Computed values

Compound & Space group & Case & Theory & Remark & Result \\
\hline
Ti3AlC2 & P63/mmc & (10-10) top surface, current along [-12-10], single crystal with fully diffuse surfaces & r2SCAN + a Boltzmann size-effect model & not checked against measurements; its bulk resistivity comes from a calculation that missed its lab check & thin-film resistivity at 295 K and 5 nm thickness 30.1 μΩ cm; thin-film resistivity at 295 K and 10 nm thickness 21.3 μΩ cm; thin-film resistivity at 295 K and 20 nm thickness 16.4 μΩ cm \\
orthorhombic copper disulfide (CuS2) & Pnnm & J ⟂ [100] within the (001) surface plane, single crystal, Fuchs-Sondheimer-type diffuse surfaces with p = 0 & r2SCAN + a Boltzmann size-effect model & not checked against measurements; its bulk resistivity comes from a calculation that missed its lab check & thin-film resistivity at 295 K and 5 nm thickness 37.1 μΩ cm; thin-film resistivity at 295 K and 10 nm thickness 31.3 μΩ cm; thin-film resistivity at 295 K and 20 nm thickness 28.6 μΩ cm \\
A15 Mo3Sn & Pm-3n & (111) top surface, current along [10-1], single crystal with fully diffuse surfaces & r2SCAN + a Boltzmann size-effect model & not checked against measurements; its bulk resistivity comes from a calculation that missed its lab check & thin-film resistivity at 295 K and 5 nm thickness 26.5 μΩ cm; thin-film resistivity at 295 K and 10 nm thickness 22.0 μΩ cm; thin-film resistivity at 295 K and 20 nm thickness 19.7 μΩ cm \\
half-Heusler MgPdSb & F-43m & J ⟂ [110] within the (001) surface plane, single crystal, Fuchs-Sondheimer-type diffuse surfaces with p = 0 & r2SCAN + a Boltzmann size-effect model & not checked against measurements; its bulk resistivity comes from a calculation that missed its lab check & thin-film resistivity at 295 K and 5 nm thickness 21.1 μΩ cm; thin-film resistivity at 295 K and 10 nm thickness 16.0 μΩ cm; thin-film resistivity at 295 K and 20 nm thickness 13.1 μΩ cm \\
Heusler Cu2HfAl & - & (111) single crystal, transport along [10-1], fully diffuse surface scattering (p = 0) & r2SCAN + a Boltzmann size-effect model & not checked against measurements; its bulk resistivity comes from a calculation that missed its lab check & thin-film resistivity at 295 K and 5 nm thickness 27.7 μΩ cm; thin-film resistivity at 295 K and 10 nm thickness 19.9 μΩ cm; thin-film resistivity at 295 K and 20 nm thickness 16.1 μΩ cm \\
Ti2AlC MAX phase & P63/mmc & (0001) top surface, current along [11-20], single crystal with fully diffuse surfaces & r2SCAN + a Boltzmann size-effect model & not checked against measurements; its bulk resistivity comes from a calculation that missed its lab check & thin-film resistivity at 295 K and 5 nm thickness 11.7 μΩ cm; thin-film resistivity at 295 K and 10 nm thickness 10.0 μΩ cm; thin-film resistivity at 295 K and 20 nm thickness 9.14 μΩ cm \\
orthorhombic scandium digermanide (ScGe2) & Cmcm & (110) single crystal, transport along [001], fully diffuse surface scattering (p = 0) & r2SCAN + a Boltzmann size-effect model & not checked against measurements; its bulk resistivity comes from a calculation that missed its lab check & thin-film resistivity at 295 K and 5 nm thickness 23.7 μΩ cm; thin-film resistivity at 295 K and 10 nm thickness 18.5 μΩ cm; thin-film resistivity at 295 K and 20 nm thickness 15.7 μΩ cm \\
MgZn2-type ScRu2 & - & J ⟂ [-12-10] within the (10-10) surface plane, single crystal, Fuchs-Sondheimer-type diffuse surfaces with p = 0 & r2SCAN + a Boltzmann size-effect model & not checked against measurements; its bulk resistivity comes from a calculation that missed its lab check & thin-film resistivity at 295 K and 5 nm thickness 49.4 μΩ cm; thin-film resistivity at 295 K and 10 nm thickness 47.1 μΩ cm; thin-film resistivity at 295 K and 20 nm thickness 45.9 μΩ cm \\
Heusler ScNi2In & - & single-crystalline, specularity parameter p = 0, average over crystal orientations & PBEsol + a Boltzmann size-effect model & not checked against measurements; its bulk resistivity comes from a calculation that missed its lab check & thin-film resistivity at 295 K and 5 nm thickness 23.5 μΩ cm; thin-film resistivity at 295 K and 10 nm thickness 18.5 μΩ cm; thin-film resistivity at 295 K and 20 nm thickness 16.1 μΩ cm; thin-film resistivity at 295 K and 50 nm thickness 14.7 μΩ cm \\
tetragonal YCo2B2 & I4/mmm & J ⟂ [1-10] within the (111) surface plane, single crystal, Fuchs-Sondheimer-type diffuse surfaces with p = 0 & r2SCAN + a Boltzmann size-effect model & not checked against measurements; its bulk resistivity comes from a calculation that missed its lab check & thin-film resistivity at 295 K and 5 nm thickness 20.3 μΩ cm; thin-film resistivity at 295 K and 10 nm thickness 15.0 μΩ cm; thin-film resistivity at 295 K and 20 nm thickness 12.2 μΩ cm \\
D019 Al3Y & P63/mmc & (10-11) top surface, current along [-12-10], single crystal with fully diffuse surfaces & r2SCAN + a Boltzmann size-effect model & not checked against measurements; its bulk resistivity comes from a calculation that missed its lab check & thin-film resistivity at 295 K and 5 nm thickness 50.1 μΩ cm; thin-film resistivity at 295 K and 10 nm thickness 36.5 μΩ cm; thin-film resistivity at 295 K and 20 nm thickness 29.4 μΩ cm \\
Ti2PbC MAX phase & - & (0001) single crystal, transport along [11-20], fully diffuse surface scattering (p = 0) & r2SCAN + a Boltzmann size-effect model & not checked against measurements; its bulk resistivity comes from a calculation that missed its lab check & thin-film resistivity at 295 K and 5 nm thickness 18.7 μΩ cm; thin-film resistivity at 295 K and 10 nm thickness 16.6 μΩ cm; thin-film resistivity at 295 K and 20 nm thickness 15.6 μΩ cm \\
hcp osmium & - & J ⟂ [11-20] within the (0001) surface plane, single crystal, Fuchs-Sondheimer-type diffuse surfaces with p = 0 & r2SCAN + a Boltzmann size-effect model & - & thin-film resistivity at 295 K and 5 nm thickness 12.2 μΩ cm; thin-film resistivity at 295 K and 10 nm thickness 10.4 μΩ cm; thin-film resistivity at 295 K and 20 nm thickness 9.42 μΩ cm \\
orthorhombic MgNiGe & Pnma & J ⟂ [010] within the (100) surface plane, single crystal, Fuchs-Sondheimer-type diffuse surfaces with p = 0 & r2SCAN + a Boltzmann size-effect model & not checked against measurements; its bulk resistivity comes from a calculation that missed its lab check & thin-film resistivity at 295 K and 5 nm thickness 30.6 μΩ cm; thin-film resistivity at 295 K and 10 nm thickness 23.7 μΩ cm; thin-film resistivity at 295 K and 20 nm thickness 20.2 μΩ cm \\
In & I4/mmm & (111) top surface, current along [1-10], single crystal with fully diffuse surfaces & r2SCAN + a Boltzmann size-effect model & - & thin-film resistivity at 295 K and 5 nm thickness 17.4 μΩ cm; thin-film resistivity at 295 K and 10 nm thickness 13.8 μΩ cm; thin-film resistivity at 295 K and 20 nm thickness 11.8 μΩ cm \\
ZrNi2Al5 & I4/mmm & averaged over orientations, single crystal with fully diffuse surfaces & PBEsol + a Boltzmann size-effect model & not checked against measurements; its bulk resistivity comes from a calculation that missed its lab check & thin-film resistivity at 295 K and 5 nm thickness 36.9 μΩ cm; thin-film resistivity at 295 K and 10 nm thickness 27.0 μΩ cm; thin-film resistivity at 295 K and 20 nm thickness 21.5 μΩ cm; thin-film resistivity at 295 K and 50 nm thickness 18.1 μΩ cm \\
C15 Al2Lu & - & J ⟂ [1-10] within the (110) surface plane, single crystal, Fuchs-Sondheimer-type diffuse surfaces with p = 0 & r2SCAN + a Boltzmann size-effect model & not checked against measurements; its bulk resistivity comes from a calculation that missed its lab check & thin-film resistivity at 295 K and 5 nm thickness 34.4 μΩ cm; thin-film resistivity at 295 K and 10 nm thickness 27.6 μΩ cm; thin-film resistivity at 295 K and 20 nm thickness 23.9 μΩ cm \\
tetragonal Ta2Be & I4/mcm & (100) single crystal, transport along [001], fully diffuse surface scattering (p = 0) & r2SCAN + a Boltzmann size-effect model & not checked against measurements; its bulk resistivity comes from a calculation that missed its lab check & thin-film resistivity at 295 K and 5 nm thickness 29.0 μΩ cm; thin-film resistivity at 295 K and 10 nm thickness 25.8 μΩ cm; thin-film resistivity at 295 K and 20 nm thickness 24.2 μΩ cm \\
cubic Li2AgAl & F-43m & single-crystalline, specularity parameter p = 0, average over crystal orientations & r2SCAN + a Boltzmann size-effect model & not checked against measurements; its bulk resistivity comes from a calculation that missed its lab check & thin-film resistivity at 295 K and 5 nm thickness 14.7 μΩ cm; thin-film resistivity at 295 K and 10 nm thickness 10.8 μΩ cm; thin-film resistivity at 295 K and 20 nm thickness 8.68 μΩ cm; thin-film resistivity at 295 K and 50 nm thickness 7.38 μΩ cm \\
niobium tin carbide MAX phase & - & single-crystalline, specularity parameter p = 0, average over crystal orientations & RPBE + a Boltzmann size-effect model & not checked against measurements; its bulk resistivity comes from a calculation that missed its lab check & thin-film resistivity at 295 K and 5 nm thickness 31.3 μΩ cm; thin-film resistivity at 295 K and 10 nm thickness 25.0 μΩ cm; thin-film resistivity at 295 K and 20 nm thickness 21.8 μΩ cm; thin-film resistivity at 295 K and 50 nm thickness 19.9 μΩ cm \\
cubic Rh2As & Fm-3m & J ⟂ [1-10] within the (110) surface plane, single crystal, Fuchs-Sondheimer-type diffuse surfaces with p = 0 & r2SCAN + a Boltzmann size-effect model & not checked against measurements; its bulk resistivity comes from a calculation that missed its lab check & thin-film resistivity at 295 K and 5 nm thickness 12.2 μΩ cm; thin-film resistivity at 295 K and 10 nm thickness 8.76 μΩ cm; thin-film resistivity at 295 K and 20 nm thickness 6.75 μΩ cm \\
orthorhombic Ru2Si & Pnma & (100) single crystal, transport along [010], fully diffuse surface scattering (p = 0) & r2SCAN + a Boltzmann size-effect model & not checked against measurements; its bulk resistivity comes from a calculation that missed its lab check & thin-film resistivity at 295 K and 5 nm thickness 31.8 μΩ cm; thin-film resistivity at 295 K and 10 nm thickness 28.8 μΩ cm; thin-film resistivity at 295 K and 20 nm thickness 27.3 μΩ cm \\
hexagonal PtPb & P6_3/mmc & J ⟂ [0001] within the (11-20) surface plane, single crystal, Fuchs-Sondheimer-type diffuse surfaces with p = 0 & r2SCAN + a Boltzmann size-effect model & not checked against measurements; its bulk resistivity comes from a calculation that missed its lab check & thin-film resistivity at 295 K and 5 nm thickness 22.7 μΩ cm; thin-film resistivity at 295 K and 10 nm thickness 18.2 μΩ cm; thin-film resistivity at 295 K and 20 nm thickness 15.9 μΩ cm \\
hcp Pb & P63/mmc & (11-20) top surface, current along [0001], single crystal with fully diffuse surfaces & r2SCAN + a Boltzmann size-effect model & the phonons aren't converged; the lattice has imaginary phonons at 295 K in one or more functionals & thin-film resistivity at 295 K and 5 nm thickness 29.7 μΩ cm; thin-film resistivity at 295 K and 10 nm thickness 27.3 μΩ cm; thin-film resistivity at 295 K and 20 nm thickness 26.1 μΩ cm \\